DFT results

Within scalar-relativistic ωB97M-V, a single gas-phase pair of neutral Al atoms (most stable electronic state found, E = 0 for the dissociated atoms) (remark: not checked against measurements) is found to have a pair potential V(r) at r = 1.4 Å of 12.90 eV, a pair potential V(r) at r = 1.5 Å of 9.027 eV, a pair potential V(r) at r = 1.6 Å of 6.049 eV, a pair potential V(r) at r = 1.8 Å of 2.127 eV, a pair potential V(r) at r = 2 Å of 0.069 eV and a pair potential V(r) at r = 2.2 Å of -0.886 eV.
Within scalar-relativistic CCSD(T), the bromine–barium neutral-atom pair in isolation (most stable electronic state found, E = 0 for the dissociated atoms) (remark: not checked against measurements) is found to have a pair potential V(r) at r = 1.1 Å of 172.0 eV, a pair potential V(r) at r = 1.2 Å of 119.9 eV, a pair potential V(r) at r = 1.3 Å of 83.89 eV, a pair potential V(r) at r = 1.5 Å of 41.01 eV, a pair potential V(r) at r = 1.6 Å of 28.18 eV and a pair potential V(r) at r = 1.8 Å of 12.38 eV.
the argon–titanium neutral-atom pair in isolation (most stable electronic state found, E = 0 for the dissociated atoms) was studied in scalar-relativistic Hartree-Fock (remark: not checked against measurements), where its pair potential V(r) at r = 3 Å equals 0.426 eV.
the nitrogen–bromine neutral-atom pair in isolation (most stable electronic state found, E = 0 for the dissociated atoms) was studied in scalar-relativistic PBE0 (remark: not checked against measurements), where its pair potential V(r) at r = 0.4 Å equals 990.3 eV, its pair potential V(r) at r = 0.45 Å equals 712.6 eV, its pair potential V(r) at r = 0.5 Å equals 525.2 eV, its pair potential V(r) at r = 0.6 Å equals 304.9 eV, its pair potential V(r) at r = 0.7 Å equals 186.4 eV and its pair potential V(r) at r = 0.8 Å equals 113.2 eV.
an isolated pair of neutral Y and I atoms (lowest electronic state found, relative to the separate atoms) was studied in scalar-relativistic PBE0 (remark: not checked against measurements), where its pair potential V(r) at r = 2.4 Å equals -2.976 eV.
the oxygen–nickel neutral-atom pair in isolation (most stable electronic state found, E = 0 for the dissociated atoms) was studied in scalar-relativistic PBE0 (remark: not checked against measurements), where its pair potential V(r) at r = 0.125 Å equals 10763.7 eV, its pair potential V(r) at r = 0.15 Å equals 7770.7 eV, its pair potential V(r) at r = 0.2 Å equals 4398.0 eV, its pair potential V(r) at r = 0.25 Å equals 2722.5 eV, its pair potential V(r) at r = 0.3 Å equals 1812.3 eV and its pair potential V(r) at r = 0.35 Å equals 1264.0 eV.
Within scalar-relativistic ωB97M-V, the cesium–iridium neutral-atom pair in isolation (most stable electronic state found, E = 0 for the dissociated atoms) (remark: not checked against measurements) is found to have a pair potential V(r) at r = 0.9 Å of 534.8 eV, a pair potential V(r) at r = 1 Å of 336.8 eV and a pair potential V(r) at r = 1.1 Å of 212.5 eV.
an isolated pair of neutral Be and I atoms (lowest electronic state found, relative to the separate atoms) was studied in scalar-relativistic MP2 (remark: not checked against measurements), where its pair potential V(r) at r = 1.6 Å equals 1.471 eV, its pair potential V(r) at r = 1.8 Å equals -1.618 eV and its pair potential V(r) at r = 2 Å equals -2.764 eV.
Within scalar-relativistic Hartree-Fock, the magnesium–bromine neutral-atom pair in isolation (most stable electronic state found, E = 0 for the dissociated atoms) (remark: not checked against measurements; the basis may hold a barely bound electron too tightly) is found to have a pair potential V(r) at r = 0.6 Å of 511.5 eV.
Within scalar-relativistic PBE0, the lithium–barium neutral-atom pair in isolation (most stable electronic state found, E = 0 for the dissociated atoms) (remark: not checked against measurements) is found to have a pair potential V(r) at r = 0.35 Å of 968.3 eV, a pair potential V(r) at r = 0.4 Å of 704.9 eV, a pair potential V(r) at r = 0.45 Å of 528.7 eV, a pair potential V(r) at r = 0.5 Å of 404.5 eV, a pair potential V(r) at r = 0.6 Å of 243.8 eV and a pair potential V(r) at r = 0.7 Å of 151.9 eV.
Within scalar-relativistic PBE0, the sulfur–hafnium neutral-atom pair in isolation (most stable electronic state found, E = 0 for the dissociated atoms) (remark: not checked against measurements; lacks spin-orbit coupling, which matters here) is found to have a pair potential V(r) at r = 1.5 Å of 9.702 eV, a pair potential V(r) at r = 1.6 Å of 3.567 eV, a pair potential V(r) at r = 1.8 Å of -3.198 eV and a pair potential V(r) at r = 2 Å of -5.704 eV.
the phosphorus–platinum neutral-atom pair in isolation (most stable electronic state found, E = 0 for the dissociated atoms) was studied in scalar-relativistic PBE0 (remark: not checked against measurements; lacks spin-orbit coupling, which matters here), where its pair potential V(r) at r = 1 Å equals 123.6 eV, its pair potential V(r) at r = 1.1 Å equals 75.38 eV, its pair potential V(r) at r = 1.2 Å equals 45.34 eV, its pair potential V(r) at r = 1.3 Å equals 26.32 eV, its pair potential V(r) at r = 1.4 Å equals 14.27 eV and its pair potential V(r) at r = 1.5 Å equals 6.622 eV.